Simulation summary

With DFT-r2SCAN, we obtain for Pd3Se (space group Cmcm) a unscreened plasma energy of free electrons of 2.89 eV, a least unscreened plasma energy over polarisations of 2.33 eV, a lowest plasmon of 17.48 eV, a plasmonic quality −ε1/ε2 at 633 nm of 0.34, a sunlight absorbed by an opaque piece of 44 % and a daylight through a 10 nm film of 37 %.
Calculations on CsF₆Pd₂ (space group Fd3̄m) with DFT-r2SCAN yield a site moments (Pd) of 1.06 μB and a site moments (F) of 0.10 μB.